Computed values

At the r²SCAN level, CaMn2Ge2H (space group P4/mmm, no. 123) shows a shear modulus of 56 GPa and an E-modulus of 132 GPa.

According to r²SCAN, LaYAl2O6 (space group Imm2, no. 44) has an average volume per atom of 10.6 Å³/atom.

According to r²SCAN+U, TiW2O6 (space group P21/c, no. 14) has a calculated energy band gap of 0.43 eV.

According to r²SCAN, Cr2Ge (space group Pnma) has a volumetric mass density of 6.69 g/cm^3, a signed distance to the hull of all other phases (positive above) of -7 meV/atom, a cohesive energy E_c of 3.63 eV/atom and an electronic density of states at the Fermi level N(E_F) of 0.43 per eV per atom.